According to DD-PBE0, one added water molecule, intact or split into two hydroxyls, in amorphous In-Ga oxide (In:Ga = 2:1) (remark: a learned potential made the glass; not checked against measurements, and a related check on crystals missed) has a σ(E_2OH − E_molecular) at sites beside voids of 0.39 eV. According to HSE06, one added water molecule, intact or split into two hydroxyls, in amorphous In-Zn oxide (In:Zn = 2:1) (remark: a learned potential made the glass; not checked against measurements, and a related check on crystals missed) has a σ(E_2OH − E_molecular) at sites beside voids of 0.39 eV.